Calculated properties

* a-SiO₂ terminated by OH at an areal density of 4.1 nm⁻², gain peak (mostly the Si-O stretch of O bonded to Hf and Si) in the infrared difference spectrum (after less before, reacting groups only, field normal to the surface, 20 cm-1 line width) of the step O-H* + (O)2HfCl2* → (O)3HfCl* + HCl (earlier: HfCl4 binds at O-H and loses Cl as HCl, then the grafted group loses Cl as HCl to another O-H), 1.5 nm² per periodic cell: r²SCAN+rVV10 (remark: such values missed their lab check in r2SCAN+rVV10; one small patch, and a learned potential made the glass; the product may have lower forms) harmonic wavenumber 1095 cm-1
* AlN(10-10) with 1 ML NH₂ atop surface Al and 1 ML H atop surface N (one per site), band of the Si-N stretch of NH bonded to Al and Si (mixed with the skeletal bend at Si bonded to three C and N; bend of NH bonded to three Al; one mode per cell) at the reacting site after the step N-H* + SiMe3(NMe2) → N-SiMe3* + HNMe2, 0.9 nm² per periodic cell: DFT (PBEsol) (remark: the product may have lower forms) harmonic wavenumber 905 cm-1
* β-Si₃N₄(0001) with NH₂ and NH coverages of 6.0 and 6.0 nm⁻², band of the symmetric N-H stretch of NH2 bonded to Hf and Si (one mode per cell) at the reacting site after the step N-H* + Hf(NMe2)4 → N-Hf(NMe2)3* + HNMe2, 1.5 nm² per periodic cell: DFT (PBEsol) (remark: such values missed their lab check in r2SCAN+rVV10; the product may have lower forms) harmonic wavenumber 3353 cm-1
* clean Ru(0001) surface, band of the symmetric Ru-F stretch of F bonded to three Ru (one mode per cell) at the reacting site before the step F* + H* → HF (earlier: HF dissociates at a bond to H), 1.0 nm² per periodic cell: DFT (PBEsol) (remark: such values missed their lab check in r2SCAN+rVV10) harmonic wavenumber 381 cm-1
* IGZO (No. 10), nitrogen substitutional on oxygen adjacent to a silicon substitutional on gallium (NO–SiGa), Ga and Zn ordered in rows, charge 0, C1 symmetry, local vibrational mode: the highest of 4, shared by the defect's N and Si: HSE06 at r²SCAN's lattice (remark: its lab check passed, but had no case like this) harmonic wavenumber 916 cm-1
* hydroxylated monoclinic HfO2(-111), with 2.3 terminal OH, 2.3 bridging OH and 2.3 H2O per nm², band of the wag of OH2 bonded to Hf (mixed with the rock of OH2 bonded to Hf; bend of OH bonded to two Hf; the lower in wavenumber of 2 such; one mode per cell), 1.3 nm² cell: rev-vdW-DF2 (remark: such values missed their lab check in r2SCAN+rVV10) harmonic wavenumber 706 cm-1
* hydroxylated α-Al2O3(0001), with 15.3 bridging OH per nm², band of the symmetric Mo-F stretch of F bonded to Mo (mixed with the bend of OH bonded to two Al; one mode per cell) at the reacting site after the step O-MoF5* + H2O → O-MoF4(OH)* + HF (earlier: MoF6 binds at O-H and loses F as HF), 1.4 nm² cell: DFT (PBEsol) (remark: such values missed their lab check in r2SCAN+rVV10; the product may have lower forms; less sure, as it couples to atoms that were held) harmonic wavenumber 628 cm-1
* H/Si(100)-(2×1) at 1 ML coverage (one H on each dimerized Si), band of the twist of CH2 bonded to C and N (one mode per cell) at the reacting site after the step Si-H* + Hf(NEtMe)4 → Si-NEtMe* + HfH(NEtMe)3, 1.2 nm² per periodic cell: r²SCAN+rVV10 (remark: the product may have lower forms) harmonic wavenumber 1336 cm-1